L12 VPd3, +0.5% biaxial strain in the (001) plane by DFT-r2SCAN => theoretical VBM–CBM gap 0.00 eV
Na2MnF6 (space group P-31m, #162), spins ferromagnetic by r2SCANh => theoretical VBM–CBM gap 4.77 eV